First-principles data

When PbSi3CGe3 [R3m] is calculated with GFN1-xTB (tight binding), the mean atomic volume is 21.6 Å^3/atom. We ran PBE0 on Hg3SSe2 [P3m1] (-2.4% strain applied along the [11-20] axis) and found that its mean atomic volume is 28.0 Å^3/atom. When CaCuCN [P4/nmm] is calculated with r2SCAN meta-GGA, the mean atomic volume is 11.5 Å^3/atom. When RbMg4Sb3 [P4/mmm] (external pressure of 2 GPa) is calculated with rSCAN, the mean atomic volume is 29.2 Å^3/atom. When FeNi5 [P-6m2] is calculated with DFT-LDA, the mean atomic volume is 10.1 Å^3/atom. When Pb2Mg2S3Se [Pmm2] is calculated with TM, the mean atomic volume is 29.0 Å^3/atom. We ran DFT (PBEsol) on Cs2HgTe [Fm-3m] and found that its mean atomic volume is 42.6 Å^3/atom. When Hf3ZrTa4N4 [I4mm] is calculated with r2SCAN meta-GGA, the mean atomic volume is 14.2 Å^3/atom.